At the DFT (r2SCAN) level, Heusler Co2MnSi (space group Fm-3m) shows a crystallographic density D_x of 7.64 g/cm³ and a total density of states (TDOS) at E_F of 0.28 per eV per atom.
According to DFT (r2SCAN), Bi6S4Sr (space group R-3m) has a crystallographic density D_x of 7.24 g/cm³, an energy relative to competing phases of 55 meV atom⁻¹, a cohesive energy of 3.08 eV atom⁻¹ and a total density of states (TDOS) at E_F of 0.12 per eV per atom.
According to DFT (r2SCAN), Ba3HfS9Ta2 (space group P63/mmc) has a crystallographic density D_x of 5.71 g/cm³, an energy relative to competing phases of 31 meV atom⁻¹ and a cohesive energy of 5.53 eV atom⁻¹.
At the DFT (r2SCAN) level, As3GeMoNb (space group Cm) shows a crystallographic density D_x of 7.65 g/cm³, an energy relative to competing phases of 33 meV atom⁻¹, a cohesive energy of 4.47 eV atom⁻¹ and a total density of states (TDOS) at E_F of 0.03 per eV per atom.
According to r2SCAN+rVV10, AuInO2 (space group R-3m) has a crystallographic density D_x of 9.80 g/cm³, an energy relative to competing phases of 38 meV atom⁻¹ and a cohesive energy of 4.24 eV atom⁻¹.
At the DFT (r2SCAN) level, K4ORb2 (space group P21/m) shows a crystallographic density D_x of 1.32 g/cm³, an energy relative to competing phases of 9 meV atom⁻¹, a cohesive energy of 1.60 eV atom⁻¹ and a total density of states (TDOS) at E_F of 0.52 per eV per atom.
At the DFT (r2SCAN) level, Al9Co2Sr (space group P6/mmm) shows a crystallographic density D_x of 3.58 g/cm³, an energy relative to competing phases of -53 meV atom⁻¹, a cohesive energy of 4.03 eV atom⁻¹ and a total density of states (TDOS) at E_F of 0.13 per eV per atom. When it is measured, the density is 3.49 g/cm³ (single crystal, measured density).
According to DFT (r2SCAN), O6SrTi2Y (space group Pmn21) has a crystallographic density D_x of 5.24 g/cm³, an energy relative to competing phases of 21 meV atom⁻¹, a cohesive energy of 6.72 eV atom⁻¹ and a total density of states (TDOS) at E_F of 0.26 per eV per atom.
At the DFT (r2SCAN) level, rutile-type osmium(IV) oxide shows a crystallographic density D_x of 11.49 g/cm³, an energy relative to competing phases of -34 meV atom⁻¹, a cohesive energy of 5.61 eV atom⁻¹ and a total density of states (TDOS) at E_F of 0.31 per eV per atom. When it is measured, the density is 11.4 g/cm³ (rutile) and the cohesive energy is 5.47 eV per atom (heats of formation).
According to r2SCAN+rVV10, Bi2Te4V (space group R-3m) has a crystallographic density D_x of 7.35 g/cm³, an energy relative to competing phases of 38 meV atom⁻¹ and a cohesive energy of 3.20 eV atom⁻¹.
According to r2SCAN+rVV10, Li2O3Ta (space group Immm) has a crystallographic density D_x of 7.46 g/cm³, an energy relative to competing phases of 99 meV atom⁻¹, a cohesive energy of 5.96 eV atom⁻¹ and a total density of states (TDOS) at E_F of 0.18 per eV per atom.
At the DFT (r2SCAN) level, antiperovskite tetracobalt nitride shows a crystallographic density D_x of 8.16 g/cm³, an energy relative to competing phases of 94 meV atom⁻¹, a cohesive energy of 4.65 eV atom⁻¹ and a total density of states (TDOS) at E_F of 0.98 per eV per atom.
According to vdW-DF-cx, HfNb4S18Ti (space group Pm) has a crystallographic density D_x of 4.54 g/cm³, an energy relative to competing phases of 25 meV atom⁻¹ and a total density of states (TDOS) at E_F of 0.23 per eV per atom.
According to r2SCAN+rVV10, Mo2N3Na (space group P63/mmc) has a crystallographic density D_x of 6.85 g/cm³, a cohesive energy of 5.30 eV atom⁻¹ and a total density of states (TDOS) at E_F of 0.218 per eV per atom.
At the r2SCAN+rVV10 level, K3O12Tc4 (space group Im-3m) shows a crystallographic density D_x of 5.17 g/cm³, an energy relative to competing phases of 61 meV atom⁻¹, a cohesive energy of 5.12 eV atom⁻¹ and a total density of states (TDOS) at E_F of 0.35 per eV per atom.
According to DFT (r2SCAN), silicon monophosphide (space group Pm) has a crystallographic density D_x of 2.22 g/cm³, an energy relative to competing phases of 57 meV atom⁻¹ and a cohesive energy of 4.16 eV atom⁻¹. As measured, SiP (Cmc21) has a density of 2.4 g/cm³ (powder).